At the DFT-r2SCAN level, CrLiNaO4 [No. 74] shows a magnetic moment of 0.00 μB per atom. At the DFT-r2SCAN level, TlFe(SeO4)2 [P-3m1] shows a magnetic moment of 0.00 μB per atom.